Calculated properties

With r²SCAN, we obtain for the hydrogen interstitial paired with a native oxygen interstitial in monoclinic HfO2 (net spin 1 μB at charge -2 and 0 μB at charge -3, in a metastable form at charge -3) (remark: one charge is never the lowest (negative U); the pair isn't bound at some charges; such values missed their lab check) a Franck–Condon shift d_FC in charge state -2, from the geometry of charge state -3 of 2.27 eV.